{"compound": "CaSr2Te3", "space_group": "P-3m1", "system": "valence-band holes", "method": "r2SCAN + SOC", "Seebeck coefficient at 900 K (doping 1e+18 per cm³) [μV/K]": 603, "Seebeck coefficient at 900 K (doping 1e+19 per cm³) [μV/K]": 406, "Seebeck coefficient at 900 K (doping 1e+20 per cm³) [μV/K]": 215, "Seebeck coefficient at 900 K (doping 1e+21 per cm³) [μV/K]": 66}
{"compound": "VBa2O2F5", "space_group": "P-1", "system": "n-type conduction", "method": "HSE06 + SOC", "remark": "The electrons are so heavy that they may hop rather than move in bands, which the calculation assumes", "Seebeck coefficient at 900 K (doping 1e+18 per cm³) [μV/K]": -821, "Seebeck coefficient at 900 K (doping 1e+19 per cm³) [μV/K]": -622, "Seebeck coefficient at 900 K (doping 1e+20 per cm³) [μV/K]": -424, "Seebeck coefficient at 900 K (doping 1e+21 per cm³) [μV/K]": -222}
{"compound": "Sn2Ag3Ge3P6", "space_group": "I-43m", "system": "valence-band holes", "method": "r2SCAN + SOC", "remark": "The undoped crystal's own electrons and holes change the coefficient by 10 μV/K or more up to 10¹⁸ per cm³ at 300 K, up to 10²⁰ at 600 K and up to 10²⁰ at 900 K, and the second set's often at heavier doping and lower temperature too. Those values, of which some even have their sign reversed, hang on the gap, and on giving electrons and holes the same relaxation time. r2SCAN usually makes a gap too narrow. HSE06 gives these bands a gap of 0.49 eV", "Seebeck coefficient at 900 K (doping 1e+18 per cm³) [μV/K]": -66, "Seebeck coefficient at 900 K (doping 1e+19 per cm³) [μV/K]": -35, "Seebeck coefficient at 900 K (doping 1e+20 per cm³) [μV/K]": 171, "Seebeck coefficient at 900 K (doping 1e+21 per cm³) [μV/K]": 78}
{"compound": "half-Heusler RuNbSb", "system": "valence-band holes", "method": "r2SCAN + SOC", "remark": "The undoped crystal's own electrons and holes change the coefficient by 10 μV/K or more up to 10¹⁸ per cm³ at 600 K and up to 10¹⁹ at 900 K, and the second set's often at heavier doping and lower temperature too. Those values, of which some even have their sign reversed, hang on the gap, and on giving electrons and holes the same relaxation time. HSE06 gives these bands a gap of 1.00 eV", "Seebeck coefficient at 900 K (doping 1e+18 per cm³) [μV/K]": -64, "Seebeck coefficient at 900 K (doping 1e+19 per cm³) [μV/K]": 222, "Seebeck coefficient at 900 K (doping 1e+20 per cm³) [μV/K]": 370, "Seebeck coefficient at 900 K (doping 1e+21 per cm³) [μV/K]": 192}
{"compound": "LiH4IO6·H2O", "space_group": "P-1", "system": "valence-band holes", "method": "HSE06 + SOC", "Seebeck coefficient at 900 K (doping 1e+18 per cm³) [μV/K]": 798, "Seebeck coefficient at 900 K (doping 1e+19 per cm³) [μV/K]": 600, "Seebeck coefficient at 900 K (doping 1e+20 per cm³) [μV/K]": 402, "Seebeck coefficient at 900 K (doping 1e+21 per cm³) [μV/K]": 206}
{"compound": "Ti2ZrPb3O9", "space_group": "Cm", "system": "n-type conduction", "method": "r2SCAN + SOC", "Seebeck coefficient at 900 K (doping 1e+18 per cm³) [μV/K]": -716, "Seebeck coefficient at 900 K (doping 1e+19 per cm³) [μV/K]": -518, "Seebeck coefficient at 900 K (doping 1e+20 per cm³) [μV/K]": -320, "Seebeck coefficient at 900 K (doping 1e+21 per cm³) [μV/K]": -126}
{"compound": "Ag6GeO8S", "space_group": "I41/amd", "system": "valence-band holes", "method": "r2SCAN + SOC", "remark": "The undoped crystal's own electrons and holes change the coefficient by 10 μV/K or more up to 10²⁰ per cm³ at 300 K, up to 10²⁰ at 600 K and up to 10²¹ at 900 K, and the second set's often at heavier doping and lower temperature too. Those values, of which some even have their sign reversed, hang on the gap, and on giving electrons and holes the same relaxation time. r2SCAN usually makes a gap too narrow. HSE06 gives these bands a gap of 0.78 eV", "Seebeck coefficient at 900 K (doping 1e+18 per cm³) [μV/K]": -79, "Seebeck coefficient at 900 K (doping 1e+19 per cm³) [μV/K]": -75, "Seebeck coefficient at 900 K (doping 1e+20 per cm³) [μV/K]": -35, "Seebeck coefficient at 900 K (doping 1e+21 per cm³) [μV/K]": 74}
{"compound": "PbSn3Te4", "space_group": "Pm-3m", "system": "holes", "method": "r2SCAN + SOC", "remark": "The undoped crystal's own electrons and holes change the coefficient by 10 μV/K or more up to 10¹⁹ per cm³ at 300 K, up to 10¹⁹ at 600 K and up to 10²⁰ at 900 K, and the second set's often at heavier doping and lower temperature too. Those values hang on the overlap, and on giving electrons and holes the same relaxation time. r2SCAN can close a real gap. HSE06 gives these bands no gap", "Seebeck coefficient at 900 K (doping 1e+18 per cm³) [μV/K]": 99, "Seebeck coefficient at 900 K (doping 1e+19 per cm³) [μV/K]": 120, "Seebeck coefficient at 900 K (doping 1e+20 per cm³) [μV/K]": 195, "Seebeck coefficient at 900 K (doping 1e+21 per cm³) [μV/K]": 92}